Simulation summary

Task: estimate the r²SCAN + harmonic transition-state theory result for vacant O site near the boundary between non-crystalline HfO2 and non-crystalline SiO2 (2.0 Å into the amorphous HfO2 from interface 1, total charge +1, reaction: H in the O vacancy → the vacancy + H on a nearby anion) (remark: one path at one site in one model; the products have a lower arrangement; only H's modes are counted; no tunnelling; not checked against measurements).
Answer: kH/kD for the reverse reaction at 125 °C 5.0 and kH/kD for the reverse reaction at 400 °C 2.7

Task: estimate the r²SCAN + harmonic transition-state theory result for an As DB [one Al, one Ga, one In back-bonded] near the Al2O3/As-terminated In0.5Ga0.5As(001) interface (1.0 Å into the In0.5Ga0.5As from interface 2, the lower As-terminated (001) face of In0.5Ga0.5As against Al2O3, total charge 0, reaction: As-H + HF → As-F + H2) (remark: one path at one site in one model; an end point may not be fully relaxed; more than one step, with one saddle converged; only H's modes are counted, with one too many at the saddle; no tunnelling; not checked against measurements).
Answer: kH/kD for the reverse reaction at 125 °C 1.0 and kH/kD for the reverse reaction at 400 °C 1.0

Task: estimate the r²SCAN + harmonic transition-state theory result for an O vacancy near the interface of amorphous Al2O3 on amorphous In3GaZn2O8 (2.1 Å into the amorphous Al2O3 from interface 2, total charge +1, reaction: H in the O vacancy → the vacancy + H on a nearby anion) (remark: one path at one site in one model; the products have a lower arrangement; only H's modes are counted, with one too many at the saddle; no tunnelling; not checked against measurements).
Answer: kH/kD for the reverse reaction at 125 °C 2.0 and kH/kD for the reverse reaction at 400 °C 1.4

Task: estimate the r²SCAN + harmonic transition-state theory result for Si_2O≡Si dangling bond near the Si(001)/HfO2 interface (0.6 Å into the Si from interface 2, the lower (001) face of Si against HfO2, total charge +1, reaction: Si-H → bare Si + H in a nearby bond) (remark: one path at one site in one model; only H's modes are counted; no tunnelling; the same calculation in HSE06 missed its lab check).
Answer: kH/kD for the reverse reaction at 125 °C 1.8 and kH/kD for the reverse reaction at 400 °C 1.6

Task: estimate the r²SCAN + harmonic transition-state theory result for an O vacancy near the interface of amorphous HfO2 on amorphous InGaZnO4 (0.5 Å into the amorphous InGaZnO4 from interface 2, total charge 0, reaction: the O vacancy + H2 → 2 H on its cations) (remark: one path at one site in one model; the H2 is bound to the site; only H's modes are counted, with one too many at the saddle; no tunnelling; not checked against measurements).
Answer: kH/kD for the reverse reaction at 125 °C 1.1 and kH/kD for the reverse reaction at 400 °C 1.1

Q: What does r²SCAN + harmonic transition-state theory give for V_O near the a-Al2O3/β-Ga2O3(-201) interface (1.4 Å into the amorphous Al2O3 from interface 1, total charge +1, reaction: H in the O vacancy → the vacancy + H on a nearby anion) (remark: one path at one site in one model; the products have a lower arrangement; only H's modes are counted; no tunnelling; not checked against measurements)?
A: The kH/kD for the reverse reaction at 125 °C is 5.0 and the kH/kD for the reverse reaction at 400 °C is 2.7.

Q: What does r²SCAN + harmonic transition-state theory give for a Si dangling bond (three Si back bonds) near the interface of HfO2/SiO2/Si(001) (0.6 Å into the Si from interface 4, the lower (001) face of Si against SiO2, total charge 0, reaction: Si-H + H2O → Si-OH + H2) (remark: one path at one site in one model; an end point may not be fully relaxed; the products have a lower arrangement; only H's modes are counted; no tunnelling; not checked against measurements)?
A: The kH/kD for the reverse reaction at 125 °C is 1.9 and the kH/kD for the reverse reaction at 400 °C is 1.9.

Task: estimate the r²SCAN + harmonic transition-state theory result for a regular O atom near the interface of amorphous Al2O3 on amorphous InGaZnO4 (3.8 Å into the amorphous InGaZnO4 from interface 1, total charge +1, reaction: O-H → H on another O, sought towards the channel's middle) (remark: one path at one site in one model; only H's modes are counted, with one too many at the saddle; no tunnelling; not checked against measurements).
Answer: kH/kD for the reverse reaction at 125 °C 2.1 and kH/kD for the reverse reaction at 400 °C 1.5